We ran DD-RSH-CAM on Ar in an interstitial position in β-SiC and found that its shortest Ar–C bond length, q = +2 is 1.74 angstrom, its shortest Ar–C bond length, q = +1 is 1.74 angstrom and its shortest Ar–C bond length, q = 0 is 1.75 angstrom.